Computed values

Crystal; Space group; Case; Theory; Remark; Result
RbIO4; I41/a; Cl on O's site; r2SCAN with HSE06 band edges; -; "charge-state transition level (0/+) referenced to the VBM 2.55 eV; charge-state transition level (0/+) under the CBM 2.02 eV; charge-state transition level (-/0) referenced to the VBM 2.58 eV; charge-state transition level (-/0) under the CBM 1.98 eV"
AlGa2Sb3; I-4m2; Si substituting for Al (SiAl); r2SCAN+rVV10 with HSE06 band edges; -; "charge-state transition level (0/+) referenced to the VBM 1.07 eV; charge-state transition level (0/+) under the CBM 0.11 eV"
Ga2Ca3P4; C2/c; Ga-on-Ca antisite defect (GaCa), Wyckoff position 4e at (0, 0.1, 0.25); hybrid DFT (HSE06); further charges may be stable; "charge-state transition level (0/+) referenced to the VBM 0.59 eV; charge-state transition level (0/+) under the CBM 1.09 eV; charge-state transition level (-/0) referenced to the VBM 0.65 eV; charge-state transition level (-/0) under the CBM 1.04 eV"
Sm2O2(CN2); P-3m1; interstitial Sm; hybrid DFT (HSE06); "further charges may be stable; 4f levels left out"; "charge-state transition level (-/0) referenced to the VBM 4.16 eV; charge-state transition level (-/0) under the CBM 0.89 eV; charge-state transition level (3-/-) referenced to the VBM 4.51 eV; charge-state transition level (3-/-) under the CBM 0.54 eV"
stannite SnCdAg2S4; -; N substituting for S (NS); DD-RSH-CAM; -; "charge-state transition level (-/0) referenced to the VBM 1.02 eV; charge-state transition level (-/0) under the CBM 0.71 eV"
ordered AlSb0.25As0.75; P-43m; O substituting for As (OAs); r2SCAN+rVV10 with HSE06 band edges; -; "charge-state transition level (-/+) referenced to the VBM 0.72 eV; charge-state transition level (-/+) under the CBM 0.64 eV"
ScLiCs2Cl6; R-3m; Li monovacancy (VLi); r2SCAN+rVV10 with HSE06 band edges; further charges may be stable; "charge-state transition level (-/0) referenced to the VBM 1.43 eV; charge-state transition level (-/0) under the CBM 3.98 eV"
dolomite (calcium magnesium carbonate); -; Ca interstitial (Ca_i); DD-RSH-CAM; further charges may be stable; "charge-state transition level (+/2+) referenced to the VBM 6.13 eV; charge-state transition level (+/2+) under the CBM 4.10 eV; charge-state transition level (0/+) referenced to the VBM 6.94 eV; charge-state transition level (0/+) under the CBM 3.29 eV"